Simulation summary

When ZrCo7Pd24(210) (Pm-3m) is calculated with r2SCAN meta-GGA, the surface energy is 1.9 J/m2.

When Zn2BeO3 (Imm2) is calculated with DD-RSH-CAM with spin-orbit coupling, the calculated excess of the least direct gap over the band gap by DD-RSH-CAM is 0.00 eV.

We ran r²SCAN+rVV10 on the (-112) surface of In2TeS5 (P1) and found that its surface energy is 0.3 J/m2.

When tricopper arsenide(211) (Pm-3m) is calculated with r2SCAN meta-GGA, the surface energy is 0.9 J/m2.

We ran r2SCAN meta-GGA on a neutral nitrogen-site vacancy in ZnBeGe2N4 (I-4) (μ_N at the N-rich limit) and found that its defect formation energy is 3.0 eV.

When MnPd7Ge2(103) (I4/mmm) is calculated with r2SCAN meta-GGA, the surface energy is 1.4 J/m2.

When a neutral O vacancy in AgO (P21/c) (O-rich) is calculated with r2SCAN meta-GGA, the defect formation energy is 1.2 eV.

When LaNi4Si(131) (Cmmm) (ISPIN = 1) is calculated with r2SCAN meta-GGA, the surface energy is 1.6 J/m2.

When Li3Pd(331) (Fm-3m) is calculated with r2SCAN meta-GGA, the work function is 3.0 eV.

When MgHf3(100) (Pm-3m) is calculated with r2SCAN meta-GGA, the surface energy is 1.8 J/m2.

We ran G₀W₀@r²SCAN (with r²SCAN's spin-orbit coupling added) on cadmium indium sulfide (Fd-3m) and found that its calculated least direct gap by G0W0 with spin-orbit coupling is 2.56 eV and its calculated excess of the least direct gap over the band gap by G0W0 with spin-orbit coupling is 0.14 eV.

We ran r²SCAN+U+rVV10 on NiS2O6F2 (P-3) and found that its bulk modulus is 26 GPa.

We ran HSE06 hybrid DFT on ordered ZnTe0.875S0.125 (F-43m) and found that its calculated band gap with spin-orbit coupling is 1.37 eV.

When KLiF2 (P4/nmm) is calculated with r2SCAN meta-GGA, the electronic permittivity by r2SCAN is 1.98.

When fcc lanthanum(311) (Fm-3m) is calculated with r2SCAN meta-GGA, the work function is 2.9 eV. In experiments on La (α, hexagonal, P63/mmc), the work function is 3.5 eV.

We ran r2SCAN meta-GGA on Zn16TaSi15O48 (P1) and found that its volume is 11 Å³/atom.

We ran r²SCAN+rVV10 on Ag2GeTeS2 (Cc) and found that its shear modulus is 12 GPa and its Young's modulus is 34 GPa.

We ran r2SCAN meta-GGA on Zn3SeS2 (P3m1) and found that its binding energy of a hydrogen-like donor is 32.2 meV, its orbital radius of a hydrogen-like donor is 25.0 Å and its static permittivity that screens a point charge is 8.9.

We ran r2SCAN meta-GGA on Na3Au2Sn (Fmm2) and found that its energy of formation is -0.3 eV/atom.

We ran r2SCAN meta-GGA on C15 ZrFe2 (Fd-3m) and found that its mean surface energy of the equilibrium shape is 2.42 J/m², its flatness of the equilibrium shape is 1, its elongation of the equilibrium shape is 1, its sphericity of the equilibrium shape is 0.98 and its formation energy of a 5 nm particle is 0.076 eV per atom.

We ran r²SCAN+rVV10 on Ba2LaCu3O7 (Pmmm) and found that its energy of formation is -2.1 eV/atom.

When Zr5Si4(120) (Pnma) is calculated with r2SCAN meta-GGA, the surface energy is 1.9 J/m2.

We ran G₀W₀@r²SCAN on PbSbO2Cl (Cmcm) and found that its calculated band gap by G0W0 is 3.32 eV.

We ran r2SCAN meta-GGA on Sc4SeS4 (I4/m) and found that its net moment is 0.0 μB/atom.

We ran HSE06, of the electrons alone, at long wavelengths on Y3TaO7 (C2221) and found that its birefringence is 0.034 and its refractive index is 1.986.

We ran r²SCAN+U on KMn5(SeO3)6 (C2/c) and found that its calculated band gap is 0.7 eV.

When Gd3InO6 (R-3) is calculated with r2SCAN meta-GGA, the largest atomic moment is 6.84 μB, the magnetisation is 0.00 T and the lead of parallel spins over the best other order is -3 meV per magnetic atom.

When the (10-11) surface of Ca3Cu2Al7 (R-3m) is calculated with r2SCAN meta-GGA, the adsorption energy of whole H2 in r2SCAN is -0.10 eV.

When In2(N2H6)F8·2H2O (P-1) is calculated with HSE06 hybrid DFT, the calculated least direct gap is 7.25 eV.

We ran HSE06 hybrid DFT on RbAg3Te2 (C2/m) and found that its calculated least direct gap is 1.00 eV and its calculated band gap with spin-orbit coupling is 0.85 eV.

We ran r2SCAN meta-GGA on Zr5Sn4(30-34) (P6_3/mcm) and found that its work function is 4.1 eV.

We ran r²SCAN+rVV10 on Y5In2O (Pnma) (remark: the magnetic order is undecided) and found that its net moment is 0.1 μB/atom.